DFT results

According to SCAN, rock-salt ZrN in Fm-3m has a density of states within about 0.2 eV of the Fermi level of 0.323 states/eV per atom and a mean Fermi velocity of 10.50 10⁵ m/s. According to LAK, ErP2 in #191 has a density of states within about 0.2 eV of the Fermi level of 0.868 states/eV per atom, a mean Fermi velocity of 4.296 10⁵ m/s, a spin polarisation near the Fermi level of -57.18 % and a largest spin moment on one atom of 2.707 μB. At the PBE level, D022 VNi3 in #139 (under 16 GPa) shows a density of states within about 0.2 eV of the Fermi level of 0.644 states/eV per atom, a mean Fermi velocity of 2.804 10⁵ m/s, a Drude plasma energy (mean over directions) of 3.938 eV, a Drude plasma energy (in the basal plane) of 3.992 eV, a Drude plasma energy (along c) of 3.827 eV and a resistivity times mean free path, ρλ (mean over directions) of 11.43 10⁻¹⁶ Ω m². At the LDA level, VTiSi2 in #65 (at the lattice parameters of HfTiSi2) shows a density of states within about 0.2 eV of the Fermi level of 0.881 states/eV per atom. According to PBE, Fe2Co3Pt3 in #69 (at the lattice parameters of Fe2Co3Ni3) has a density of states within about 0.2 eV of the Fermi level of 0.908 states/eV per atom and a largest spin moment on one atom of 2.588 μB. At the LDA level, Fe2P-type Pt2Ge in P-62m (+2.25% uniaxial strain along [1-100]) shows a density of states within about 0.2 eV of the Fermi level of 0.223 states/eV per atom. At the PBEsol level, HfVB2 in Pmn21 shows a density of states within about 0.2 eV of the Fermi level of 0.409 states/eV per atom. According to WC, WN in #194 has a density of states within about 0.2 eV of the Fermi level of 0.391 states/eV per atom and a mean Fermi velocity of 8.172 10⁵ m/s. According to WC, ZrSe2 in #225 (remark: doubtful) has a density of states within about 0.2 eV of the Fermi level of 0.491 states/eV per atom. According to revPBE, Ba2CdGeO5 in #25 (under 6 GPa) has a density of states within about 0.2 eV of the Fermi level of 0.166 states/eV per atom. According to PBE, CrReS6 in #83 has a density of states within about 0.2 eV of the Fermi level of 0.453 states/eV per atom. According to PBE, VW2SiGe5 in #8 has a density of states within about 0.2 eV of the Fermi level of 0.353 states/eV per atom. According to PBEsol, LaFeO3 in #167 (non-spin-polarized) has a density of states within about 0.2 eV of the Fermi level of 1.176 states/eV per atom and an energy relative to the ferromagnetic start of 411.2 meV per Fe atom. At the PBE level, CoPtPdNi in #65 (+1% uniaxial strain parallel to [001]) shows a density of states within about 0.2 eV of the Fermi level of 1.270 states/eV per atom, a spin polarisation near the Fermi level of -62.49 %, a largest spin moment on one atom of 1.948 μB, an energy relative to the unstrained cell of 1.125 meV/atom and a uniaxial stress, positive in tension of 2.486 GPa. At the r2SCAN level, hexagonal MnNiGe in P63/mmc (+3% uniaxial strain along [1-100]) shows a density of states within about 0.2 eV of the Fermi level of 0.559 states/eV per atom, a spin polarisation near the Fermi level of -43.98 % and a largest spin moment on one atom of 3.624 μB. At the PW91 level, Co3Ag in Pmmm (on the lattice of Co3Pd) shows a density of states within about 0.2 eV of the Fermi level of 1.029 states/eV per atom, a mean Fermi velocity of 2.957 10⁵ m/s, a spin polarisation near the Fermi level of -72.39 % and a largest spin moment on one atom of 1.679 μB. At the PBE level, Sc2TaNbSe6 in R3 (at 1 GPa) shows a density of states within about 0.2 eV of the Fermi level of 0.495 states/eV per atom. According to r2SCAN, LuAg in Pm-3m has a density of states within about 0.2 eV of the Fermi level of 0.523 states/eV per atom, a mean Fermi velocity of 6.816 10⁵ m/s, a shear modulus (Hill average) of 33.35 GPa, a Young's modulus (Hill average) of 88.26 GPa, an elastic constant C11 of 114.8 GPa and an elastic constant C12 of 67.36 GPa. According to PBE, InSbS4 in #65 (remark: doubtful) has a density of states within about 0.2 eV of the Fermi level of 0.383 states/eV per atom. According to PBE, a 2D slab of NbSe2 has a density of states within about 0.2 eV of the Fermi level of 0.908 states/eV per atom and a mean in-plane Young's modulus of the sheet of 77.68 N/m. At the LDA level, W3TaSi5 in #8 shows a density of states within about 0.2 eV of the Fermi level of 0.375 states/eV per atom. According to PBEsol, VMoN2 in #194 (+1.6% equibiaxial strain in (0001), other strain components zero) has a density of states within about 0.2 eV of the Fermi level of 0.331 states/eV per atom. In the lab, MnAl (τ, P4/mmm) shows an ordered moment of 1.94 μB (for Mn). According to PBEsol, L10 MnAl has a density of states within about 0.2 eV of the Fermi level of 0.545 states/eV per atom, a mean Fermi velocity of 4.640 10⁵ m/s, a spin polarisation near the Fermi level of -39.68 % and a largest spin moment on one atom of 2.277 μB. At the PBE level, a 2D slab of Ti2SSe3 shows a density of states within about 0.2 eV of the Fermi level of 0.216 states/eV per atom. According to PBEsol, LiWO3 in #221 (remark: doubtful) has a density of states within about 0.2 eV of the Fermi level of 0.195 states/eV per atom. According to PBE, bcc Au has a density of states within about 0.2 eV of the Fermi level of 0.292 states/eV per atom, a mean Fermi velocity of 13.73 10⁵ m/s, an elastic constant C11 of 130.0 GPa, an elastic constant C12 of 139.4 GPa and an elastic constant C44 of 53.81 GPa. At the PBE level, SrBeTiPb2 in P4/nmm (+1.5% biaxial strain in the (001) plane, other dimensions held) (remark: doubtful) shows a density of states within about 0.2 eV of the Fermi level of 0.681 states/eV per atom, a largest spin moment on one atom of 1.071 μB and a mean in-plane stress, positive in tension of 1.205 GPa. According to PBEsol, IrAg2CuAl2 in P-4m2 (at 16 GPa) has a density of states within about 0.2 eV of the Fermi level of 0.314 states/eV per atom. At the WC level, TaSiGe2 in #160 shows a density of states within about 0.2 eV of the Fermi level of 0.651 states/eV per atom and a mean Fermi velocity of 2.897 10⁵ m/s. At the PBE level, Ti2NbCP2 in P3m1 shows a density of states within about 0.2 eV of the Fermi level of 0.593 states/eV per atom. According to PBE, Sr2RuNbO6 in #123 (+2% uniaxial strain parallel to [001]) has a density of states within about 0.2 eV of the Fermi level of 0.290 states/eV per atom, a spin polarisation near the Fermi level of -19.82 % and a largest spin moment on one atom of 0.535 μB. At the LDA level, simple cubic Bi shows a density of states within about 0.2 eV of the Fermi level of 0.562 states/eV per atom and a mean Fermi velocity of 16.55 10⁵ m/s.